Calculated properties

r2SCAN gives Ta2CoIrGe2 [Pmc21] (+2.4% biaxial strain in the (100) plane, other dimensions held) a calculated band gap Eg of 0.00 eV.

r2SCAN gives triclinic Li2HSbS4 [No. 1] a formation energy per atom of -0.68 eV/atom.

HSE06 predicts that tetragonal BaPtGe3 [No. 107] has an electronic density of states near the Fermi level (within about 0.2 eV) of 0.283 states/eV per atom.

PBEsol gives Mg2ZrCu [I4/mmm] a formation energy per atom of -0.07 eV/atom.

SOGGA gives tetragonal V2Al [No. 139] a formation energy per atom of -0.18 eV/atom.

PBEsol gives monoclinic KTlO [No. 12] (-3.6% uniaxial deformation along [010], cell otherwise fixed) a lowest optical-branch frequency at the BZ center (negative for an imaginary mode) of 52.12 cm-1, a mean electronic dielectric constant ε∞ of 5.296 and an orientationally averaged refractive index in the long-wavelength limit of 2.301.

HSE06 predicts that monoclinic Zn4S2SeTe [No. 6] ((001) biaxial strain, ε = -1.6%) has a volume per atom of 22.5 A^3/atom.

LDA predicts that BaPbCl4 [P4/mmm] has a me* of 0.41 m₀.